Simulation summary

MoPtSe4 (space group C2/m) by HSE06 hybrid DFT → calculated band-gap energy 0.0 eV
V2MoO8 (space group Cmm2) by DFT (PBEsol) → E_form -2.2 eV atom⁻¹
CaGePd2Si (space group P4/nmm) by DFT (PBEsol) → lowest zone-centre optic mode frequency (negative when imaginary) 63.12 cm⁻¹
TiAg2Al (space group Fm-3m), on the lattice of TiCu2Al by HISS → calculated band-gap energy 0.0 eV
ordered Ga0.75Al0.25N (space group P3m1), uniaxial strain ε = +0.8% along [0001] by r2SCAN meta-GGA → calculated band-gap energy 2.7 eV [experimental value: Ga0.75Al0.25N (alloy, amorphous): optical gap = 4.1 eV (film, from transmission cutoff near 300 nm, UV-visible transmission)]
α-oxygen (O), at p = 4.5 GPa by HSE06+D3 → effective mass of electrons 1.48 mₑ
AgCuHfRb2Te4 (space group C222), at p = 3 GPa by r2SCAN meta-GGA → cell volume per atom 30 A^3/atom
Al4HfNi2Pt (space group R3m) by r2SCAN meta-GGA → ρ 8.501 g/cm³, ⟨dNN⟩ 2.488 Å, lattice parameter a 4.147 Å, unit cell dimension c 23.56 Å, Hf-site bond length averaged over the 14 nearest neighbours 2.945 Å